Relaxed structures from a DFT study of interstitial B at the coincidence interface of C54 TiSi2(001) with N-terminated TiN(111)

They can include metastable forms and reference structures, such as a clean host or a free molecule. Learned potentials proposed many of the starting structures, and made any amorphous part.

A slab (BN76Si80Ti97), relaxed in r2SCAN with the first 59 atoms held:
254
Lattice="11.873 4.1324 0 2.3153 12.3972 0 0 0 33.91" pbc="T T F"
Ti 6.746 12.921 12.448
Ti 1.578 0.713 12.522
Ti 6.043 2.951 12.542
Ti 7.681 5.336 12.515
Ti 4.798 5.538 12.549
Ti 12.162 7.48 12.549
Ti 9.275 7.725 12.517
Ti 6.421 7.929 12.505
Ti 3.5 8.15 12.505
Ti 7.993 10.312 12.549
Ti 5.175 10.5 12.481
Ti 3.167 3.127 12.57
Ti 10.599 5.1 12.567
Ti 1.856 5.755 12.616
Ti 10.864 10.109 12.579
Ti 2.295 10.737 12.608
Ti 12.488 12.507 12.615
Ti 9.603 12.75 12.583
Ti 11.27 15.127 12.567
N 4.554 2.164 13.589
N 1.678 2.338 13.645
N 10.671 6.753 13.614
N 7.794 7.007 13.595
N 2.052 7.411 13.627
N 6.182 4.607 13.705
N 6.521 9.55 13.667
N 10.901 11.841 13.749
N 5.36 12.186 13.702
N 9.073 4.479 13.825
N 9.327 9.389 13.814
N 3.772 9.729 13.78
N 8.017 12.063 13.768
N 2.46 12.357 13.805
N 9.78 14.42 13.758
N 12.162 9.112 13.855
N 12.675 14.261 13.866
N 3.288 4.793 14.218
N 4.884 7.175 14.187
Si 6.691 12.444 15.05
Si 4.202 8.616 15.145
Ti 4.228 11.303 15.128
Ti 9.151 11.1 15.164
Ti 4.386 2.995 15.349
Si 9.044 5.598 15.298
Si 4.327 5.831 15.348
Ti 6.818 7.095 15.321
Ti 11.35 15.359 15.311
Si 1.913 1.937 15.376
Si 6.701 4.378 15.406
Ti 11.506 7.205 15.37
Si 9.211 8.439 15.38
Si 6.61 9.917 15.395
Si 11.436 12.152 15.444
Si 13.279 13.705 15.445
Si 9.079 14.273 15.39
Si 11.72 4.642 15.452
Ti 1.909 7.104 15.523
Si 11.635 9.757 15.483
Si 2.072 4.324 15.581
N 0.057 0.026 6.519
N 4.558 2.206 6.512
N 1.672 2.425 6.52
N 9.057 4.37 6.523
N 6.173 4.591 6.523
N 3.288 4.813 6.53
N 10.67 6.77 6.522
N 7.788 6.981 6.512
N 4.901 7.196 6.518
N 2.02 7.417 6.542
N 12.283 9.168 6.538
N 9.409 9.379 6.518
N 6.522 9.592 6.504
N 3.632 9.807 6.517
N 11.026 11.769 6.539
N 8.145 11.99 6.509
N 5.254 12.208 6.5
N 12.634 14.158 6.536
N 9.763 14.379 6.526
Ti 3.053 1.476 7.331
Ti 12.047 5.822 7.349
Ti 9.166 6.039 7.343
Ti 6.284 6.261 7.342
Ti 7.902 8.651 7.332
Ti 5.017 8.867 7.333
Ti 9.516 11.044 7.347
Ti 6.636 11.263 7.318
Ti 3.754 11.476 7.332
Ti 8.251 13.658 7.337
Ti 7.55 3.651 7.351
Ti 4.667 3.869 7.351
Ti 1.787 4.086 7.361
Ti 3.4 6.478 7.363
Ti 10.783 8.431 7.354
Ti 2.137 9.083 7.37
Ti 12.396 10.827 7.383
Ti 11.133 13.433 7.368
Ti 12.748 15.825 7.355
N 1.56 0.751 8.874
N 6.064 2.924 8.876
N 3.172 3.152 8.881
N 10.56 5.099 8.886
N 7.687 5.311 8.88
N 4.786 5.532 8.894
N 1.904 5.752 8.906
N 12.167 7.501 8.886
N 9.288 7.712 8.881
N 6.401 7.917 8.867
N 3.519 8.138 8.885
N 10.9 10.106 8.91
N 8.029 10.32 8.868
N 5.136 10.54 8.858
N 2.256 10.748 8.89
N 12.513 12.495 8.912
N 9.646 12.714 8.891
N 6.759 12.938 8.865
N 11.266 15.103 8.9
Ti 4.561 2.233 10.019
Ti 1.671 2.424 10.042
Ti 9.066 4.371 10.034
Ti 10.677 6.762 10.038
Ti 7.778 6.968 10.024
Ti 4.897 7.192 10.023
Ti 9.405 9.376 10.03
Ti 6.518 9.589 10.017
Ti 3.638 9.8 10.036
Ti 8.145 11.988 10.008
Ti 5.249 12.2 9.985
Ti 9.763 14.391 10.037
Ti 6.175 4.596 10.07
Ti 3.294 4.815 10.069
Ti 2.022 7.401 10.095
Ti 12.288 9.165 10.065
Ti 11.026 11.773 10.091
Ti 2.378 12.409 10.06
Ti 12.65 14.153 10.068
N 6.644 11.252 11.228
N 3.058 1.486 11.259
N 7.57 3.651 11.299
N 4.665 3.881 11.309
N 1.794 4.089 11.32
N 12.067 5.813 11.29
N 9.186 6.041 11.294
N 6.273 6.252 11.291
N 3.397 6.466 11.327
N 10.784 8.45 11.298
N 7.893 8.651 11.267
N 5.026 8.847 11.256
N 2.135 9.08 11.327
N 9.499 11.059 11.322
N 3.772 11.46 11.295
N 11.13 13.45 11.332
N 8.259 13.67 11.263
N 12.772 15.82 11.328
N 12.389 10.828 11.353
Ti 3.101 9.143 17.358
Si 3.082 11.876 17.44
Si 7.86 11.901 17.441
Ti 5.545 13.334 17.416
Ti 10.286 5.047 17.454
Ti 5.528 5.07 17.507
Si 3.231 6.403 17.525
Si 5.508 7.811 17.469
Ti 7.898 9.171 17.451
Si 10.284 10.535 17.531
Si 5.532 10.681 17.472
Ti 10.244 13.294 17.461
Si 12.649 14.777 17.508
Si 0.862 2.349 17.606
Si 5.587 2.326 17.603
Si 3.19 3.637 17.589
Si 7.852 3.638 17.556
Si 7.989 6.457 17.55
Si 10.263 7.754 17.576
Ti 12.718 9.175 17.653
Si 12.578 11.842 17.686
Si 3.195 10.565 19.513
Ti 0.833 0.859 19.631
Si 10.189 3.682 19.624
Si 3.188 7.772 19.584
Si 7.899 7.777 19.635
Ti 5.541 9.195 19.573
Si 7.924 10.592 19.64
Ti 12.611 13.352 19.649
Si 3.225 2.269 19.74
Si 0.834 3.597 19.735
Si 5.471 3.63 19.716
Ti 3.195 5.046 19.656
Ti 7.891 5.055 19.701
Si 10.338 6.428 19.659
Si 5.545 6.51 19.663
Ti 10.292 9.184 19.677
Si 5.472 11.915 19.665
Si 10.228 11.895 19.665
Ti 7.873 13.283 19.692
Si 10.235 14.717 19.689
Si 12.748 10.582 19.765
Si 2.145 8.657 21.578
Si 4.309 9.974 21.643
Si 11.438 5.502 21.703
Si 6.808 8.537 21.713
Si 11.56 8.588 21.701
Ti 13.79 15.349 21.667
Si 9.118 4.412 21.839
Si 2.018 5.488 21.831
Si 6.623 5.82 21.808
Ti 9.129 7.131 21.82
Ti 11.521 11.268 21.85
Si 4.284 12.499 21.849
Si 9.088 12.542 21.849
Si 6.581 13.737 21.844
Si 11.405 14.029 21.831
Ti 6.692 3.002 21.919
Si 4.341 4.562 21.896
Ti 4.316 7.201 21.944
Si 9.093 9.823 21.875
Ti 6.704 11.156 21.914
Ti 1.965 2.865 21.974
Si 11.359 6.988 23.493
Si 1.964 7.288 23.466
Si 4.208 2.891 23.612
Si 5.294 9.465 23.739
Si 6.915 4.691 23.827
Si 2.121 9.875 23.784
Si 11.913 9.791 23.86
Si 9.366 13.762 23.874
Si 9.079 5.78 24.001
Ti 6.81 7.325 23.972
Si 9.318 8.537 24.023
Si 11.727 12.799 24.003
Ti 11.481 15.435 24.016
Si 14.001 16.417 23.981
Ti 9.565 11.164 24.055
Ti 5.545 12.778 24.179
Ti 2.785 5.027 24.251
Si 1.834 2.658 24.663
Si 7.452 9.96 24.821
Ti 3.705 7.966 25.25
Ti 6.04 3.044 25.429
Si 3.885 10.608 25.396
Si 4.936 5.555 25.525
Si 7.866 12.916 25.64
Ti 11.587 8.194 25.666
Si 1.137 0.583 25.867
Ti 10.466 5.061 25.988
Ti 7.456 5.577 26.089
B 5.698 7.203 26.133
Ti 10.485 13.198 26.116
Ti 13.161 14.572 26.086
Si 12.976 12.067 26.234
Si 9.323 7.287 26.28
Si 11.098 10.583 26.345
Si 8.563 3.305 26.628
Si 7.196 8.303 26.594
Si 8.815 11.054 26.725

A slab (N76Si80Ti97), relaxed in r2SCAN with the first 59 atoms held:
253
Lattice="11.873 4.1324 0 2.3153 12.3972 0 0 0 33.91" pbc="T T F"
Ti 6.746 12.921 12.448
Ti 1.578 0.713 12.522
Ti 6.043 2.951 12.542
Ti 7.681 5.336 12.515
Ti 4.798 5.538 12.549
Ti 12.162 7.48 12.549
Ti 9.275 7.725 12.517
Ti 6.421 7.929 12.505
Ti 3.5 8.15 12.505
Ti 7.993 10.312 12.549
Ti 5.175 10.5 12.481
Ti 3.167 3.127 12.57
Ti 10.599 5.1 12.567
Ti 1.856 5.755 12.616
Ti 10.864 10.109 12.579
Ti 2.295 10.737 12.608
Ti 12.488 12.507 12.615
Ti 9.603 12.75 12.583
Ti 11.27 15.127 12.567
N 4.554 2.164 13.589
N 1.678 2.338 13.645
N 10.671 6.753 13.614
N 7.794 7.007 13.595
N 2.052 7.411 13.627
N 6.182 4.607 13.705
N 6.521 9.55 13.667
N 10.901 11.841 13.749
N 5.36 12.186 13.702
N 9.073 4.479 13.825
N 9.327 9.389 13.814
N 3.772 9.729 13.78
N 8.017 12.063 13.768
N 2.46 12.357 13.805
N 9.78 14.42 13.758
N 12.162 9.112 13.855
N 12.675 14.261 13.866
N 3.288 4.793 14.218
N 4.884 7.175 14.187
Si 6.691 12.444 15.05
Si 4.202 8.616 15.145
Ti 4.228 11.303 15.128
Ti 9.151 11.1 15.164
Ti 4.386 2.995 15.349
Si 9.044 5.598 15.298
Si 4.327 5.831 15.348
Ti 6.818 7.095 15.321
Ti 11.35 15.359 15.311
Si 1.913 1.937 15.376
Si 6.701 4.378 15.406
Ti 11.506 7.205 15.37
Si 9.211 8.439 15.38
Si 6.61 9.917 15.395
Si 11.436 12.152 15.444
Si 13.279 13.705 15.445
Si 9.079 14.273 15.39
Si 11.72 4.642 15.452
Ti 1.909 7.104 15.523
Si 11.635 9.757 15.483
Si 2.072 4.324 15.581
N 0.057 0.026 6.519
N 4.558 2.206 6.512
N 1.672 2.425 6.52
N 9.057 4.37 6.523
N 6.173 4.59 6.523
N 3.288 4.813 6.53
N 10.67 6.77 6.522
N 7.788 6.981 6.512
N 4.9 7.196 6.518
N 2.019 7.417 6.542
N 12.283 9.168 6.538
N 9.409 9.379 6.518
N 6.522 9.592 6.504
N 3.632 9.807 6.516
N 11.026 11.769 6.539
N 8.145 11.99 6.509
N 5.254 12.208 6.5
N 12.634 14.158 6.536
N 9.763 14.379 6.526
Ti 3.053 1.476 7.331
Ti 12.047 5.822 7.349
Ti 9.166 6.039 7.343
Ti 6.284 6.261 7.342
Ti 7.902 8.651 7.332
Ti 5.017 8.867 7.332
Ti 9.516 11.044 7.348
Ti 6.636 11.263 7.318
Ti 3.754 11.476 7.332
Ti 8.251 13.658 7.337
Ti 7.55 3.651 7.351
Ti 4.666 3.869 7.351
Ti 1.787 4.086 7.361
Ti 3.4 6.478 7.363
Ti 10.783 8.431 7.354
Ti 2.137 9.083 7.37
Ti 12.395 10.827 7.383
Ti 11.133 13.433 7.368
Ti 12.748 15.825 7.355
N 1.56 0.751 8.874
N 6.064 2.924 8.876
N 3.172 3.152 8.881
N 10.56 5.099 8.886
N 7.686 5.312 8.88
N 4.786 5.532 8.894
N 1.904 5.752 8.906
N 12.167 7.501 8.886
N 9.288 7.712 8.881
N 6.401 7.917 8.867
N 3.519 8.138 8.885
N 10.9 10.106 8.91
N 8.028 10.32 8.868
N 5.136 10.54 8.857
N 2.256 10.748 8.889
N 12.513 12.495 8.912
N 9.646 12.714 8.891
N 6.759 12.938 8.865
N 11.265 15.103 8.9
Ti 4.561 2.233 10.019
Ti 1.671 2.424 10.042
Ti 9.066 4.371 10.034
Ti 10.677 6.762 10.037
Ti 7.778 6.968 10.023
Ti 4.897 7.192 10.023
Ti 9.405 9.376 10.03
Ti 6.518 9.589 10.017
Ti 3.638 9.8 10.036
Ti 8.145 11.988 10.008
Ti 5.249 12.2 9.986
Ti 9.763 14.391 10.037
Ti 6.174 4.596 10.07
Ti 3.294 4.815 10.069
Ti 2.022 7.401 10.095
Ti 12.288 9.165 10.065
Ti 11.026 11.773 10.091
Ti 2.378 12.409 10.06
Ti 12.65 14.153 10.068
N 6.644 11.252 11.228
N 3.058 1.486 11.259
N 7.57 3.651 11.299
N 4.665 3.881 11.309
N 1.793 4.089 11.32
N 12.067 5.813 11.29
N 9.186 6.041 11.294
N 6.272 6.252 11.291
N 3.397 6.466 11.327
N 10.784 8.451 11.298
N 7.893 8.651 11.267
N 5.026 8.847 11.256
N 2.135 9.08 11.327
N 9.498 11.059 11.322
N 3.772 11.46 11.295
N 11.13 13.45 11.332
N 8.259 13.67 11.264
N 12.772 15.82 11.327
N 12.389 10.828 11.353
Ti 3.101 9.145 17.362
Si 3.082 11.871 17.442
Si 7.859 11.899 17.44
Ti 5.545 13.33 17.423
Ti 10.286 5.043 17.454
Ti 5.528 5.07 17.508
Si 3.233 6.406 17.526
Si 5.508 7.812 17.473
Ti 7.899 9.171 17.451
Si 10.283 10.54 17.527
Si 5.533 10.674 17.479
Ti 10.242 13.298 17.462
Si 12.65 14.778 17.508
Si 0.86 2.346 17.599
Si 5.588 2.332 17.6
Si 3.19 3.638 17.588
Si 7.851 3.643 17.556
Si 7.988 6.454 17.55
Si 10.262 7.747 17.567
Ti 12.718 9.177 17.652
Si 12.579 11.846 17.686
Si 3.185 10.563 19.528
Ti 0.834 0.857 19.626
Si 10.192 3.673 19.634
Si 3.185 7.776 19.584
Si 7.901 7.784 19.631
Ti 5.538 9.19 19.588
Ti 12.6 13.359 19.648
Si 3.231 2.268 19.732
Si 0.836 3.59 19.72
Si 5.47 3.633 19.723
Ti 3.195 5.051 19.654
Ti 7.896 5.059 19.707
Si 10.35 6.419 19.651
Si 5.543 6.506 19.667
Ti 10.294 9.179 19.654
Si 7.915 10.594 19.651
Si 5.478 11.902 19.68
Si 10.223 11.897 19.663
Ti 7.869 13.287 19.682
Si 10.228 14.727 19.689
Si 12.744 10.589 19.766
Si 2.113 8.639 21.573
Si 11.426 5.481 21.703
Si 6.804 8.511 21.729
Si 11.578 8.621 21.676
Si 4.296 9.961 21.655
Ti 13.782 15.339 21.703
Si 9.118 4.41 21.845
Si 2.029 5.484 21.832
Si 6.652 5.855 21.806
Ti 9.144 7.13 21.785
Si 9.107 9.829 21.817
Si 4.267 12.507 21.839
Si 9.075 12.589 21.831
Si 6.556 13.706 21.844
Si 11.39 14.053 21.846
Ti 1.975 2.868 21.943
Ti 6.682 3.019 21.928
Si 4.355 4.573 21.891
Ti 11.526 11.278 21.875
Ti 4.314 7.193 21.953
Ti 6.702 11.128 21.971
Si 11.382 7.035 23.416
Si 1.904 7.26 23.459
Si 4.232 2.874 23.584
Si 5.129 9.461 23.808
Si 2.236 9.803 23.782
Si 6.832 4.749 23.853
Si 9.328 8.542 23.945
Si 11.88 9.747 23.92
Si 9.32 13.77 23.89
Si 9.052 5.787 23.998
Ti 9.58 11.181 23.956
Si 11.703 12.879 24.022
Ti 11.406 15.478 24.048
Ti 6.877 7.414 24.051
Si 14.002 16.314 24.119
Ti 2.879 5.051 24.231
Ti 5.401 12.743 24.21
Si 7.423 9.971 24.527
Si 1.9 2.734 24.584
Ti 3.516 8.049 25.257
Ti 5.984 3.066 25.442
Si 5.075 5.767 25.378
Si 3.796 10.75 25.505
Si 7.755 12.861 25.61
Ti 11.654 7.991 25.672
Si 1.017 0.912 25.874
Ti 13.053 14.427 26.042
Ti 10.331 5.027 26.055
Ti 7.509 5.482 26.119
Ti 10.362 13.053 26.125
Si 9.195 7.377 26.156
Si 11.067 10.423 26.28
Si 12.877 11.97 26.305
Si 8.694 10.807 26.519
Si 8.495 3.2 26.658
Si 7.26 8.784 26.758

A slab (BN76Si80Ti97), relaxed in r2SCAN with the first 59 atoms held:
254
Lattice="11.873 4.1324 0 2.3153 12.3972 0 0 0 33.91" pbc="T T F"
Ti 6.746 12.921 12.448
Ti 1.578 0.713 12.522
Ti 6.043 2.951 12.542
Ti 7.681 5.336 12.515
Ti 4.798 5.538 12.549
Ti 12.162 7.48 12.549
Ti 9.275 7.725 12.517
Ti 6.421 7.929 12.505
Ti 3.5 8.15 12.505
Ti 7.993 10.312 12.549
Ti 5.175 10.5 12.481
Ti 3.167 3.127 12.57
Ti 10.599 5.1 12.567
Ti 1.856 5.755 12.616
Ti 10.864 10.109 12.579
Ti 2.295 10.737 12.608
Ti 12.488 12.507 12.615
Ti 9.603 12.75 12.583
Ti 11.27 15.127 12.567
N 4.554 2.164 13.589
N 1.678 2.338 13.645
N 10.671 6.753 13.614
N 7.794 7.007 13.595
N 2.052 7.411 13.627
N 6.182 4.607 13.705
N 6.521 9.55 13.667
N 10.901 11.841 13.749
N 5.36 12.186 13.702
N 9.073 4.479 13.825
N 9.327 9.389 13.814
N 3.772 9.729 13.78
N 8.017 12.063 13.768
N 2.46 12.357 13.805
N 9.78 14.42 13.758
N 12.162 9.112 13.855
N 12.675 14.261 13.866
N 3.288 4.793 14.218
N 4.884 7.175 14.187
Si 6.691 12.444 15.05
Si 4.202 8.616 15.145
Ti 4.228 11.303 15.128
Ti 9.151 11.1 15.164
Ti 4.386 2.995 15.349
Si 9.044 5.598 15.298
Si 4.327 5.831 15.348
Ti 6.818 7.095 15.321
Ti 11.35 15.359 15.311
Si 1.913 1.937 15.376
Si 6.701 4.378 15.406
Ti 11.506 7.205 15.37
Si 9.211 8.439 15.38
Si 6.61 9.917 15.395
Si 11.436 12.152 15.444
Si 13.279 13.705 15.445
Si 9.079 14.273 15.39
Si 11.72 4.642 15.452
Ti 1.909 7.104 15.523
Si 11.635 9.757 15.483
Si 2.072 4.324 15.581
N 0.057 0.026 6.519
N 4.558 2.206 6.512
N 1.672 2.425 6.52
N 9.057 4.37 6.523
N 6.173 4.59 6.523
N 3.288 4.813 6.53
N 10.67 6.77 6.522
N 7.788 6.981 6.512
N 4.901 7.196 6.518
N 2.02 7.417 6.542
N 12.283 9.168 6.538
N 9.409 9.379 6.518
N 6.522 9.592 6.503
N 3.632 9.807 6.517
N 11.026 11.769 6.539
N 8.145 11.99 6.509
N 5.254 12.208 6.5
N 12.634 14.158 6.536
N 9.763 14.379 6.526
Ti 3.053 1.476 7.331
Ti 12.047 5.822 7.35
Ti 9.166 6.039 7.343
Ti 6.284 6.261 7.342
Ti 7.902 8.651 7.332
Ti 5.017 8.867 7.333
Ti 9.516 11.044 7.348
Ti 6.636 11.263 7.318
Ti 3.754 11.476 7.332
Ti 8.251 13.658 7.337
Ti 7.55 3.651 7.351
Ti 4.666 3.869 7.351
Ti 1.787 4.086 7.361
Ti 3.4 6.478 7.363
Ti 10.783 8.431 7.354
Ti 2.137 9.083 7.37
Ti 12.395 10.826 7.383
Ti 11.133 13.433 7.368
Ti 12.748 15.825 7.355
N 1.559 0.751 8.874
N 6.064 2.924 8.876
N 3.172 3.153 8.881
N 10.56 5.099 8.886
N 7.686 5.311 8.88
N 4.787 5.532 8.894
N 1.904 5.752 8.906
N 12.167 7.501 8.886
N 9.288 7.711 8.881
N 6.401 7.917 8.867
N 3.519 8.138 8.886
N 10.9 10.106 8.91
N 8.028 10.32 8.868
N 5.136 10.539 8.857
N 2.256 10.748 8.89
N 12.513 12.495 8.912
N 9.646 12.714 8.892
N 6.759 12.938 8.865
N 11.266 15.103 8.9
Ti 4.561 2.232 10.019
Ti 1.672 2.424 10.043
Ti 9.066 4.371 10.035
Ti 10.677 6.762 10.038
Ti 7.778 6.969 10.024
Ti 4.896 7.191 10.023
Ti 9.405 9.376 10.03
Ti 6.517 9.589 10.016
Ti 3.637 9.8 10.036
Ti 8.146 11.987 10.008
Ti 5.249 12.2 9.986
Ti 9.764 14.391 10.037
Ti 6.174 4.596 10.07
Ti 3.294 4.816 10.069
Ti 2.022 7.402 10.095
Ti 12.289 9.164 10.065
Ti 11.026 11.773 10.091
Ti 2.378 12.409 10.059
Ti 12.651 14.152 10.068
N 6.644 11.252 11.228
N 3.059 1.486 11.259
N 7.57 3.651 11.299
N 4.665 3.881 11.309
N 1.793 4.09 11.321
N 12.067 5.813 11.29
N 9.186 6.041 11.294
N 6.272 6.252 11.291
N 3.397 6.466 11.327
N 10.784 8.451 11.298
N 7.893 8.651 11.267
N 5.026 8.847 11.256
N 2.135 9.08 11.327
N 9.499 11.059 11.323
N 3.772 11.46 11.295
N 11.129 13.45 11.332
N 8.259 13.67 11.264
N 12.772 15.82 11.328
N 12.388 10.828 11.353
Ti 3.096 9.141 17.38
Ti 7.897 9.146 17.427
Si 5.503 10.636 17.444
Si 3.058 11.852 17.448
Si 7.87 11.9 17.383
Ti 5.55 13.34 17.372
Ti 10.287 5.041 17.47
Ti 5.531 5.078 17.515
Si 3.238 6.42 17.542
Si 5.5 7.806 17.503
Si 10.285 10.526 17.517
Ti 10.244 13.298 17.457
Si 12.643 14.771 17.523
Si 5.588 2.349 17.583
Si 0.863 2.351 17.589
Si 7.854 3.649 17.564
Si 3.192 3.658 17.578
Si 7.987 6.451 17.568
Si 10.253 7.734 17.572
Ti 12.714 9.175 17.661
Si 12.581 11.845 17.701
Si 7.961 10.56 19.524
Si 5.465 11.93 19.522
Ti 0.775 0.871 19.613
Si 3.167 7.776 19.638
Ti 5.53 9.216 19.618
Si 3.185 10.543 19.586
Ti 7.861 13.277 19.616
Si 3.211 2.281 19.676
Si 0.814 3.575 19.725
Si 5.467 3.633 19.726
Si 10.18 3.679 19.663
Ti 3.194 5.043 19.666
Ti 7.882 5.056 19.728
Si 10.325 6.432 19.678
Si 5.545 6.513 19.696
Si 7.884 7.781 19.653
Ti 10.333 9.167 19.654
Si 10.272 11.897 19.652
Ti 12.621 13.353 19.677
Si 10.243 14.719 19.689
Si 12.761 10.587 19.786
Ti 6.754 11.215 21.603
Si 4.3 12.544 21.627
Si 11.579 8.598 21.738
Si 2.129 8.668 21.662
Si 9.077 9.867 21.713
Si 6.535 13.73 21.739
Ti 13.778 15.364 21.73
Si 2.041 5.395 21.844
Si 11.447 5.557 21.776
Si 6.785 8.573 21.781
Si 4.35 9.956 21.814
Si 9.072 12.614 21.769
Ti 6.699 3.014 21.91
Si 9.096 4.425 21.886
Si 4.403 4.551 21.888
Si 6.649 5.83 21.852
Ti 9.14 7.127 21.85
Ti 11.484 11.24 21.896
Si 11.397 14.015 21.86
Ti 1.974 2.84 21.965
Ti 4.303 7.205 21.995
Si 1.825 7.093 23.401
Si 4.358 2.759 23.533
Si 11.34 7.113 23.613
Si 6.943 9.976 23.816
Si 13.707 14.047 23.847
Si 11.481 4.124 23.943
Si 6.845 4.712 23.927
Si 8.989 8.648 23.874
Ti 9.267 11.195 23.909
Ti 5.095 11.978 23.883
Si 9.191 13.754 23.872
Si 9.085 5.758 24.047
Ti 6.749 7.31 24.025
Si 4.766 9.063 24.049
Si 11.479 9.769 24.011
Si 11.519 12.775 24.047
Ti 11.32 15.423 24.052
Ti 3.031 4.793 24.279
Si 1.957 2.418 24.591
B 1.42 6.051 25.242
Ti 3.179 7.526 25.414
Si 7.47 12.799 25.444
Ti 5.96 3.053 25.517
Si 5.173 5.599 25.535
Si 3.48 10.243 25.633
Si 1.088 0.386 25.797
Ti 12.212 8.162 25.778
Si 7.998 8.365 26.03
Ti 10.401 4.802 26.13
Ti 10.109 12.985 26.126
Ti 12.841 14.173 26.14
Ti 7.719 5.567 26.169
Si 10.612 10.264 26.255
Si 12.506 11.739 26.352
Si 8.329 10.769 26.5
Si 9.904 7.167 26.622
Si 8.396 3.135 26.672
